tetragonal thallium monosulfide (100) surface in I4/mcm, no. 140, 11.5 Å thick film / DFT (LDA) / electron affinity χ: 4.84 eV
beta-bismuth ferrite in Pnma, no. 62 / DFT-HSE06 (remark: not the ground state) / formation energy per atom: -1.35 eV per atom
V3Te in Pm-3n, Fe substituting for V, 1 in 24 / DFT-r2SCAN / ΔE_sub: 1.26 eV
GaIn₂Mg₃, slab cut parallel to the (010) plane, approximately 14 Å in thickness, {110}-oriented in the parent tetragonal frame, lead in place of the outermost gallium / HISS / workfunction: 3.84 eV
Sc4RhPd2Ga in R-3m / vdW-DF / average DOS within approximately ±0.4 eV of the Fermi level: 0.650 states/eV per atom
orthorhombic AlAsB₂P₂ in Cmc2₁, no. 36, neutral P-site vacancy (next to 2 B), supercell of 72 atoms / DFT (LDA) / net magnetic moment of the simulation cell (spin only): 0.987 Bohr magnetons / largest on-site spin moment: 0.525 Bohr magnetons
monoclinic Mg₃S₂Se in Cc, no. 9, neutral Se-on-S antisite defect (site 2 of 2), supercell of 72 atoms / DFT-r2SCAN / average nearest-neighbor outward relaxation at the defect site: 0.092 Å / maximum change in position of a host atom: 0.094 Å
tetragonal ordered Ta₃W₀.₅Mo₀.₅ (100) surface in I4/mmm, no. 139, 11.4 Å thick film / SevenNet-l3i5 (machine-learned potential) / specific surface energy: 1.98 J m⁻²
cubic NbO₃Pb in Pm3̄m, no. 221, In on the Pb site, x_In = 25% / DFT-PBEsol / average DOS within approximately ±0.4 eV of the Fermi level: 0.288 states/eV per atom
monoclinic Bi₂CaO₈Ru in P2/m, no. 10, neutral Bi-site vacancy, 24-atom host supercell, chemical potentials taken from the elemental phases / DFT-HSE06 (remark: doubtful: it includes the strain energy of another functional's geometry) / defect formation energy: 6.07 eV
cubic MgS₈V₄ (001) surface in F4̄3m, no. 216, 4.9 Å thick film / DFT-HSE06 (remark: doubtful: the cells may be in different spin or electronic states, so their differences needn't come from the stated change) / theoretical bandgap energy: 1.29 eV
triclinic BiGeTe₃ in P1̄, no. 2, Ga on the Ge site, 1/6 substitution / DFT-r2SCAN / ΔE_sub: -0.84 eV